r²SCAN+rVV10 predicts that Mn2Ni2Ga (space group I4/mmm) has a calculated energy gap of 0.00 eV.
HSE06 gives LiHS (space group Ama2) a calculated energy gap of 4.66 eV.
r2SCAN predicts that FeAu(CO3)2 (space group P-1) has a calculated energy gap of 0.85 eV.
HSE06 predicts that trigonal Sr$_3$MgTa$_2$O$_9$ (strontium magnesium tantalate) (space group P$\bar{3}$m1) has a calculated energy gap of 4.87 eV.
r²SCAN0 predicts that vaterite-type yttrium borate (space group C2/c) has a calculated energy gap of 8.35 eV.
HSE06 predicts that hexagonal CaAgP (calcium silver phosphide) (space group P$\bar{6}$2m) has a calculated energy gap of 0.15 eV.
HSE06 gives cubic KCaAs (potassium calcium arsenide) (space group F$\bar{4}$3m) a calculated energy gap of 1.93 eV.
HSE06 gives K4As2O7I2 (space group C2) a calculated energy gap of 3.05 eV.
HSE06 predicts that half-Heusler LiMgSb (space group F$\bar{4}$3m) has a calculated energy gap of 1.67 eV.
HSE06 predicts that hexagonal ZrSe (zirconium selenide) (space group P6$_3$/mmc) has a calculated energy gap of 0.00 eV.
PBE predicts that LiLaPtPb (space group F-43m) has a calculated energy gap of 0.00 eV.
r²SCAN+rVV10 gives hexagonal Na$_2$Te$_2$ (sodium ditelluride) (space group P6$_3$/mmc) a calculated energy gap of 0.46 eV.
r2SCAN gives tetragonal ordered Pd$_3$Hg$_{0.5}$Zn$_{0.5}$ (space group P4/mmm) a calculated energy gap of 0.00 eV.
HSE06 predicts that rhombohedral Br3 H4 N1 Si1 (space group R3m) has a calculated energy gap of 1.54 eV.
HSE06 gives monoclinic As1 Cl1 O4 Th1 (space group C2/m) a calculated energy gap of 5.66 eV.
r²SCAN+D4 predicts that monoclinic Lu$_3$Te$_4$ (lutetium telluride) (space group C2/m) has a calculated energy gap of 0.00 eV.